{"formula": "Cs4Cu4Te3Se", "sg": "No. 8", "xc": "PBEsol", "calculated bandgap energy [eV]": 1.41}
{"formula": "PbSn", "sg": "No. 166", "case": "-2% uniaxial strain along [1-100]", "xc": "PBEsol", "remark": "without LO-TO splitting", "highest-frequency Γ mode without LO–TO splitting [cm-1]": 161}
{"formula": "Sc2InGaN4", "sg": "No. 6", "xc": "SevenNet-l3i5 (machine-learned potential)", "frequency of the lowest Γ-point optical mode (negative values denote imaginary frequencies) [cm-1]": 102.0}
{"formula": "Pd7Ag", "sg": "No. 225", "xc": "MACE-MPA-0 (machine-learned potential)", "cell volume per atom [Å³ per atom]": 15.8}